DFT results

| crystal | symmetry | system | functional | result |
|---|---|---|---|---|
| Hf2VIn | P4/mmm | - | DFT (PBEsol) | reflectivity at 589 nm 51.11 %; index of refraction at 589 nm 4.303; index of refraction at 193 nm 1.137; imaginary part of the refractive index at 193 nm 1.966 |
| TiRuPt2Si5 | P3m1 | under uniaxial strain of +1.5% in the [0001] direction | r2SCAN meta-GGA | density of states N(E) averaged over approximately E_F ± 0.2 eV 0.331 states/eV per atom; strain-induced change in total energy 1.943 meV atom⁻¹; applied uniaxial stress (σ > 0 for tension) 2.569 GPa |